Computed values

CTiV (I4̄2d) by DFT-r2SCAN => lattice constant a 6.906 angstrom, cell parameter along the c axis 6.056 angstrom, density ρ 5.097 g/cm^3, average nearest-neighbor distance 2.039 angstrom, min. internuclear distance 2.014 angstrom
CuKS (P6₃/mmc), Cu(S)⁰, 24 atoms per supercell by DFT-r2SCAN (remark: doubtful) => total magnetic moment per cell 0.125 Bohr magnetons, largest on-site spin moment 0.015 Bohr magnetons
GeSc₂(001) surface (P4/nmm), 7.4 Å thick by HSE03 => WF 3.24 eV
CoS₆Ti₃ (R3̄) by DFT-PBEsol => N(E) within ~0.4 eV of E_F 0.464 states/eV per atom
Pd₆Sn₂Te (P6̄2m), Fe(Pd) (13-fold site), 1/18 substitution by DFT-HSE06 => N(E) within ~0.4 eV of E_F 0.310 states/eV per atom, spin polarization near the Fermi level -0.63 %, total magnetic moment per cell 2.521 Bohr magnetons, largest on-site spin moment 3.144 Bohr magnetons
AgNi₃Sn₃(010) surface (Cm), 8.2 Å thick by DFT-PBEsol => N(E) within ~0.2 eV of E_F 0.635 states/eV per atom
Ag₂Se₄W (I4̄2m), 2D form, 1-layer-thick film by DFT-HSE06 (remark: doubtful: it includes the strain energy of another functional's geometry) => ΔE_f -0.27 eV atom⁻¹
GaHf₂In₄(100) surface (P4/mbm), 15.0 Å thick by DFT-PBEsol => WF 3.90 eV
AlPtZr (P6̄2m) by DFT-PBEsol => atomic volume 17.4 Å3/atom
F₆GaLiTl₂(112̄0) surface (P3̄m1), 5.9 Å thick by DFT-HSE06 => surface energy σ 0.06 J/m^2
Ge₃Hf₃Ti₂ (P6₃/mcm), Ga(Ge), 1/12 substitution by DFT-PBEsol => substitution energy 0.65 eV
FIRb, thin (101)-oriented layer, thickness ≈ 8 Å, indices referred to the ordered cell, Cs substituted for the outermost Rb by HISS => electron affinity (EA) 1.79 eV
V9Mo2 (C2/m), (110) surface, 7.9 Å film by DFT-r2SCAN => WF 4.09 eV
Ag5SnSe6 (C2/m), neutral Se-on-Ag antisite (site 2 of 3), 36-atom cell by DFT-r2SCAN => N(E) within ~0.4 eV of E_F 0.350 states/eV per atom
AlGaIrMn₂PtRh₂ (I2₁2₁2₁) by DFT (LDA) => N(E) within ~0.4 eV of E_F 0.453 states/eV per atom, spin polarization near the Fermi level 31.12 %, largest on-site spin moment 3.456 Bohr magnetons
La4PdNi (P4/mcc) by DFT-r2SCAN => N(E) within ~0.4 eV of E_F 1.066 states/eV per atom